Calculated properties

We ran PET-MAD-S 1.6 (machine-learned potential) on InSb (indium monoantimonide) in Cmcm, orthorhombic and found that its energy relative to the wurtzite structure is 183.2 meV/atom. When rocksalt cadmium monosulfide is calculated with r²SCAN, the energy relative to the wurtzite structure is 83.23 meV/atom. We ran PBE+D3(BJ) on BP (boron monophosphide) in P6₃/mmc, hexagonal and found that its energy relative to the wurtzite structure is 467.0 meV/atom. We ran GGA-PBEsol on AlN (aluminium nitride) in P6₃/mmc, hexagonal (remark: doubtful: it includes the strain energy of another functional's geometry) and found that its energy relative to the wurtzite structure is 267.9 meV/atom. When B3 aluminum monophosphide is calculated with GGA-PBE, the energy relative to the wurtzite structure is -4.14 meV/atom. When ZnO (zinc monoxide) in F4̄3m, cubic is calculated with RPBE, the energy relative to the wurtzite structure is 7.74 meV/atom. We ran HSE on InN in P63/mmc (remark: doubtful: it includes the strain energy of another functional's geometry) and found that its energy relative to the wurtzite structure is 399.2 meV/atom. We ran MACE-MPA-0 (machine-learned potential) on β-gallium mononitride and found that its energy relative to the wurtzite structure is 12.98 meV/atom. When BN in Fm-3m is calculated with GGA-PBE (remark: doubtful: it includes the strain energy of another functional's geometry), the energy relative to the wurtzite structure is 1737 meV/atom. When B1 magnesium monoxide is calculated with rigid-ion Morse (force field), the energy relative to the wurtzite structure is -135.4 meV/atom. We ran WC on ordered Sn₀.₅Ge₀.₅ in F4̄3m, cubic (remark: doubtful: it includes the strain energy of another functional's geometry) and found that its energy relative to the wurtzite structure is -14.37 meV/atom. When BeO (beryllium monoxide) in P4₂/mnm, tetragonal is calculated with PW91 (remark: doubtful: it includes the strain energy of another functional's geometry), the energy relative to the wurtzite structure is 32.17 meV/atom. We ran GGA-PBEsol on InAs (indium monoarsenide) in P6₃/mmc, hexagonal (remark: doubtful: it includes the strain energy of another functional's geometry) and found that its energy relative to the wurtzite structure is 177.3 meV/atom. We ran DFT-LDA on CuI (copper monoiodide) in P3m1, trigonal (remark: doubtful: it includes the strain energy of another functional's geometry) and found that its energy relative to the wurtzite structure is -8.59 meV/atom. We ran DFT-LDA on zinc-blende GaSb in F-43m and found that its energy relative to the wurtzite structure is -11.69 meV/atom. When rocksalt cadmium(II) selenide (started as Pmmn) is calculated with WC (remark: doubtful: it includes the strain energy of another functional's geometry), the energy relative to the wurtzite structure is 82.56 meV/atom.